A (010) slab of La$_{3}$Pt$_{2}$NiZnSn$_{2}$ (Amm2, orthorhombic) (6.5 Å thin film) was studied in HSEsol (remark: doubtful: it includes the strain energy of another functional's geometry), where its surface energy γ equals 1.1 J m⁻². Within r²SCAN, the Ga$_{Zn}$ defect (site 3 of 3) in Ca$_{2}$PdZn$_{4}$Si$_{3}$ (P$\bar{4}$m2, tetragonal) (1-in-12 replacement) is found to have an a of 4.081 Å, a unit-cell parameter c of 10.67 Å, an average nearest-neighbor distance at the 5-coordinate dopant site of 2.509 Å and a relative variation of the volume per atom of 0.252 %. Within HSE, a (010) slab of MnFe$_{3}$Co (Imm2, orthorhombic) (5.2 Å thin film) (remark: doubtful: it includes the strain energy of another functional's geometry) is found to have a surface energy γ of 0.7 J m⁻². Within r²SCAN, Y₄SiSbTe₂ (P2/m, #10) is found to have an a of 7.494 Å, a lattice parameter b of 4.301 Å and a unit-cell parameter c of 7.537 Å. Mo substituting for Zr (8-fold site) in Zr5Pt3 (P63/mcm) (1 in 20) was studied in r²SCAN, where its a equals 8.263 Å, its unit-cell parameter c equals 5.332 Å, its average nearest-neighbor distance at the 8-coordinate dopant site equals 2.797 Å and its relative variation of the volume per atom equals -0.976 %. The Vac$_{Ba}$ (q = 0) defect in BaAg$_{2}$SiSe$_{2}$Te$_{2}$ (C2, monoclinic) (relative to the pure elements, supercell of 32 atoms) was studied in BEEF-vdW (remark: doubtful: it includes the strain energy of another functional's geometry), where its E$_{form}$ equals 4.9 eV. The (100) surface of SrScPd2Al (I-4m2) (6.4 Å film) was studied in HSE12s+SOC (remark: doubtful: it includes the strain energy of another functional's geometry), where its surface energy γ equals 1.0 J m⁻². The Ga$_{Mg}$ defect in MgCN$_{2}$ (R$\bar{3}$m, rhombohedral) (x_Ga = 12.5%) was studied in HSE, where its calculated largest energy gap near the Fermi level equals 2.944 eV and its calculated occupied-unoccupied gap equals 0.000 eV.